Calculated properties

Si3C in P-3m1, neutral V(Si) (next to 4 Si), 32 atoms/cell
functional: r²SCAN
mean outward shift of the defect site's first shell of neighbours: -0.375 Å
largest shift of a host atom: 0.452 Å

AlPt2TiSr in I-4m2, neutral V(Al), 25 atoms/cell
functional: r²SCAN
mean outward shift of the defect site's first shell of neighbours: 0.128 Å
largest shift of a host atom: 0.131 Å

WTiCN in P3, neutral V(W) (next to 3 C and 3 N), 36 atoms/cell
functional: r²SCAN
remark: doubtful: the cells may differ in a second way, such as a distortion that only some of them made, so their differences needn't come from the stated change
mean outward shift of the defect site's first shell of neighbours: 0.191 Å
largest shift of a host atom: 0.313 Å

PbSn2ZnS4 in Cm, neutral S vacancy (site 4 of 4), 32-atom cell
functional: HSE06
mean outward shift of the defect site's first shell of neighbours: -0.362 Å
largest shift of a host atom: 0.819 Å

Y3LaCa3Te8 in R-3m, neutral V(Ca), 30 atoms/cell
functional: r²SCAN
mean outward shift of the defect site's first shell of neighbours: 0.013 Å
largest shift of a host atom: 0.056 Å

Zn6MgO7 in Imm2, neutral V(O) (site 1 of 4), 28 atoms/cell
functional: r²SCAN
mean outward shift of the defect site's first shell of neighbours: -0.115 Å
largest shift of a host atom: 0.269 Å

Ga9La3Mg2 in C2/m, neutral V(Ga) (12-fold site), 28 atoms/cell
functional: r²SCAN
mean outward shift of the defect site's first shell of neighbours: 0.003 Å
largest shift of a host atom: 0.059 Å

TaSe2H in R3m, neutral Ta vacancy, 28-atom cell
functional: r2SCAN+D3(BJ)
mean outward shift of the defect site's first shell of neighbours: 0.072 Å
largest shift of a host atom: 0.075 Å

MnNb5 in P4/mmm, neutral V(Nb) (next to 4 Mn and 10 Nb), 24 atoms/cell
functional: r²SCAN
mean outward shift of the defect site's first shell of neighbours: -0.009 Å
largest shift of a host atom: 0.202 Å

Y3PdAl5 in P31m, neutral Al vacancy (6-fold site), 27-atom cell
functional: r²SCAN
mean outward shift of the defect site's first shell of neighbours: 0.039 Å
largest shift of a host atom: 0.145 Å

AuRb4Br3 in Cmmm, neutral V(Br) (site 2 of 2), 32 atoms/cell
functional: r²SCAN
mean outward shift of the defect site's first shell of neighbours: 0.038 Å
largest shift of a host atom: 0.041 Å

ZnRh4La2Ge3 in P-4m2, neutral Rh(Ge) (5-fold site), 30 atoms/cell
functional: r²SCAN
mean outward shift of the defect site's first shell of neighbours: 0.056 Å
largest shift of a host atom: 0.357 Å

Al4AuCaGe2 in R-3m, neutral Ge(Au), 32 atoms/cell
functional: r²SCAN
mean outward shift of the defect site's first shell of neighbours: 0.083 Å
largest shift of a host atom: 0.096 Å

Sn3HfS5Se3 in Pm, neutral V(Se) (next to 1 Hf and 2 Sn), 36 atoms/cell
functional: r2SCAN+D3(BJ)
mean outward shift of the defect site's first shell of neighbours: 0.149 Å
largest shift of a host atom: 0.327 Å

MoO3 in P1, neutral V(Mo) (site 1 of 4), 32 atoms/cell
functional: r²SCAN
mean outward shift of the defect site's first shell of neighbours: -0.365 Å
largest shift of a host atom: 1.725 Å

InZn2Au2 in P4/mbm, neutral In(Zn), 30 atoms/cell
functional: r²SCAN
mean outward shift of the defect site's first shell of neighbours: 0.085 Å
largest shift of a host atom: 0.132 Å

Hf3Zr2C2N3 in Cm, neutral Zr vacancy (next to 3 C and 3 N), 30-atom cell
functional: r²SCAN
mean outward shift of the defect site's first shell of neighbours: 0.107 Å
largest shift of a host atom: 0.129 Å

Ba3OS2 in P-3m1, neutral V(Ba) (next to 6 S), 24 atoms/cell
functional: r²SCAN
mean outward shift of the defect site's first shell of neighbours: 0.146 Å
largest shift of a host atom: 0.146 Å

YAuBi2 in C2/m, neutral Y vacancy, 32-atom cell
functional: r²SCAN
mean outward shift of the defect site's first shell of neighbours: -0.071 Å
largest shift of a host atom: 0.215 Å

Ru3TiP2 in Pmc2_1, neutral V(Ru) (site 2 of 3), 24 atoms/cell
functional: r²SCAN
mean outward shift of the defect site's first shell of neighbours: -0.066 Å
largest shift of a host atom: 0.356 Å

Zn2Cd4S5Se in P3m1, neutral V(Cd) (site 2 of 4), 36 atoms/cell
functional: r²SCAN
mean outward shift of the defect site's first shell of neighbours: -0.142 Å
largest shift of a host atom: 0.176 Å

SnIn4Mg7 in P-3m1, neutral V(In) (site 1 of 2), 48 atoms/cell
functional: r²SCAN
mean outward shift of the defect site's first shell of neighbours: -0.019 Å
largest shift of a host atom: 0.053 Å

Sn5Ge2Si5 in P1, neutral Ge-on-Sn antisite (site 2 of 5), 24-atom cell
functional: r²SCAN
mean outward shift of the defect site's first shell of neighbours: -0.113 Å
largest shift of a host atom: 0.136 Å

CaZrFe4Si4 in P4/mmm, neutral Zr vacancy, 40-atom cell
functional: PBEsol
mean outward shift of the defect site's first shell of neighbours: -0.003 Å
largest shift of a host atom: 0.062 Å

SnHgK2Se4 in I-42m, neutral V(K), 32 atoms/cell
functional: r²SCAN
mean outward shift of the defect site's first shell of neighbours: -0.054 Å
largest shift of a host atom: 0.437 Å

Al2RuHf6 in P-62m, neutral Ru(Hf) (13-fold site), 27 atoms/cell
functional: r²SCAN
mean outward shift of the defect site's first shell of neighbours: -0.030 Å
largest shift of a host atom: 0.099 Å

FeMnZrHf in F-43m, neutral Fe(Mn), 32 atoms/cell
functional: PBEsol
mean outward shift of the defect site's first shell of neighbours: 0.002 Å
largest shift of a host atom: 0.004 Å

Al3NiPtRh in P4mm, neutral V(Ni), 24 atoms/cell
functional: r²SCAN
mean outward shift of the defect site's first shell of neighbours: -0.040 Å
largest shift of a host atom: 0.044 Å

ordered CdS0.375Se0.625 in P3m1, neutral V(Cd) (site 1 of 8), 48 atoms/cell
functional: r²SCAN
mean outward shift of the defect site's first shell of neighbours: -0.032 Å
largest shift of a host atom: 0.273 Å

Al3GaZn4La2 in P-4m2, neutral Zn(La), 30 atoms/cell
functional: r²SCAN
mean outward shift of the defect site's first shell of neighbours: 0.002 Å
largest shift of a host atom: 0.138 Å

Ga6Al2NP7 in Cm, neutral Al vacancy (site 2 of 2), 48-atom cell
functional: r²SCAN
mean outward shift of the defect site's first shell of neighbours: -0.133 Å
largest shift of a host atom: 0.198 Å

Ni9HfSi2 in P4/mmm, neutral Hf(Si), 48 atoms/cell
functional: r²SCAN
mean outward shift of the defect site's first shell of neighbours: 0.091 Å
largest shift of a host atom: 0.124 Å